Simulation summary

With PBE, we obtain for a neutral vacant N site (site 3 of 3) in monoclinic Zr2Hf4C3N3 (Cm, monoclinic) (24-atom cell, from the pure elements) a formation energy E_f of 2.94 eV.